Simulation summary

Within r2SCAN + Boltzmann transport with a constant relaxation time, CrB-type YSi (Cmcm) (crystal structure from r2SCAN, cell edges c, a, b in order of increasing length) (remark: this method missed its lab check on Hall coefficients for a constant mean free path; so anisotropic that a polycrystal's value can lie far from the mean) is found to have an ordinary RH at 295 K (H ∥ a, low-field limit, negative if electron-like) of 0.932 ×10⁻¹⁰ m³/C, an ordinary Hall coefficient for B ∥ b and ωcτ ≪ 1 at 295 K (RH < 0 for electrons) of 7.24 ×10⁻¹⁰ m³/C, an ordinary weak-field Hall coefficient at 295 K with the field along the c axis (negative for electron-like carriers) of 5.15 ×10⁻¹⁰ m³/C and a low-field ordinary Hall constant at 295 K, averaged over field directions (positive if hole-like) of 4.44 ×10⁻¹⁰ m³/C.